HISS predicts that a Ga vacancy near the interface of pseudomorphic Al0.5Ga0.5N on GaN(0001) (6.2 Å into the GaN from interface 1, the Ga face, (0001), of GaN against Al0.5Ga0.5N, at a site bonded to 4 N) (remark: one site in one model; the same calculation in HSE06 missed its lab check) has an ε(0/-1) − E_VBM, GaN of 1.80 eV, an ε(-1/-2) − E_VBM, GaN of 2.28 eV and an ε(-2/-3) − E_VBM, GaN of 2.70 eV.
r2SCAN meta-GGA predicts that a Ga vacancy near the interface of Al2O3 on GaN(0001) (0.8 Å into the GaN from interface 1, the Ga face, (0001), of GaN against Al2O3) (remark: one site in one model; one charge is only metastable; the defect moves or rebonds away from this site; includes a wider rearrangement of the stack; the same calculation in HSE06 missed its lab check) has an ε(+4/+3) − E_VBM, GaN of -0.35 eV.
HSE06 hybrid DFT gives a Ga dangling bond (backed by three N) with added OH near the interface of SiO2 on the polar faces of GaN (0.6 Å into the GaN from interface 1, the Ga face, (0001), of GaN against SiO2) (remark: one site in one model; one charge is only metastable; a lower structure may be missing; the passivant also bonds to other atoms; this method missed its lab check) an ε(+1/0) − E_VBM, GaN of -0.02 eV.
HSE06 hybrid DFT gives an O vacancy near the interface of Al2SiO5 on GaN(0001) (4.8 Å into the amorphous Al2SiO5 from interface 2, the N face, (000-1), of GaN against Al2SiO5, at a site bonded to 3 Al) (remark: one site in one model; a metastable level; not converged with the cell's size; this method missed its lab check) an ε(+1/0) − E_VBM, GaN of 2.98 eV, a depth of the (+1/0) level below the GaN conduction band minimum of 0.23 eV, an E(+1/0) − EV, with EV of amorphous Al2SiO5 of 3.86 eV and a trap depth below the conduction band of amorphous Al2SiO5, +1/0 transition of 1.86 eV.
HISS predicts that interstitial H near Si3N4 on polar GaN faces (in GaN, 3.7 Å from the Ga-face GaN(0001)/Si3N4 interface (no. 1), bonded to 1 N for q = +1 and 2 Ga for q = -1) (remark: one site in one model; a metastable level in HSE06; the H stays a proton, with its electrons on the stack's own atoms; the same calculation in HSE06 missed its lab check) has an ε(+1/0) − E_VBM, GaN of 3.75 eV.
HISS gives near-interface O vacancy in HfO2/GaN(0001) (depth 3.3 Å in a-HfO2 from interface 1 with the Ga face (0001) of GaN, site with 4 Hf neighbours) (remark: one site in one model; one charge is only metastable; the glass itself may hold the carrier; not converged with the cell's size; the same calculation in HSE06 missed its lab check) an ε(0/-1) − E_VBM, GaN of 4.34 eV and an ε(-1/-2) − E_VBM, GaN of 4.30 eV.
TASK predicts that near-interface V_Ga, fully strained (pseudomorphic) Al0.25Ga0.75N on GaN(0001) (4.2 Å into the Al0.25Ga0.75N from interface 1, the Ga face, (0001), of GaN against Al0.25Ga0.75N) (remark: one site in one model; one charge is only metastable; the defect moves or rebonds away from this site; a broken-symmetry spin state; the same calculation in HSE06 missed its lab check) has an ε(+2/+1) − E_VBM, GaN of -0.31 eV.